DFT results

According to HSEsol, ZnBeTe2 (space group P-4m2) has a formation energy of -0.5 eV atom⁻¹.

At the r2SCAN level, ThMnSi2 (space group Cmcm) shows a D_calc of 7.72 g/cc, a formation energy with respect to competing phases of 5 meV per atom, a cohesive energy (E_coh) of 5.25 eV atom⁻¹ and a density of states at the Fermi level of 0.60 per eV per atom.

At the HSE06 level, orthorhombic CuMg2AlSe4 (space group Pmn2_1, no. 31) shows a calculated lowest direct bandgap of 2.79 eV and a calculated Eg (with SOC) of 2.73 eV.

At the a search for surface states (r2SCAN) level, cubic Ag3Ge5P6 (space group I-43m, no. 217) (remark: may differ on a face or cut of like energy) shows a calculated intrusion of empty surface bands into the bulk gap of 0.67 eV, a calculated energy by which filled surface states extend into the bandgap of 0.00 eV and a calculated part of the energy gap Eg taken up by surface states of 0.66 eV.

At the LDA level, triclinic Cu3Nb2O8 (space group P-1, no. 2) (compare: mixture) shows a V0 (LDA) of 10.96 Å³ per atom, a LDA-calculated formation enthalpy ΔHf at 0 K of -1.896 eV atom⁻¹ and a maximum atomic moment m_max within the LDA of 0.46 μB.

At the r2SCAN+rVV10 level, NiAs-type ZrTe (space group P63/mmc) shows an elongation ratio of the Wulff shape of 1.09, a flatness of the equilibrium crystal habit of 1, a Wulff area ratio A_{hkl}/A_total for the dominant form of 60 %, a weighted surface energy of the Wulff shape of 1.03 J m⁻², a formation energy at a particle size of 5 nm of -0.798 eV atom⁻¹ and a degree of sphericity of the equilibrium crystal habit of 0.95.

According to derived from HSE06, and from the study of doping limits (r2SCAN+rVV10, against HSE06's band edges), orthorhombic Ca5Sn2As6 (space group Pbam, no. 55) has an energy span from the hole-doping limit to the electron-doping limit of 1.64 eV.

According to r2SCAN, monoclinic Pr4Mg3Ru2 (space group P2/m, no. 10) has a formation energy of -0.1 eV atom⁻¹.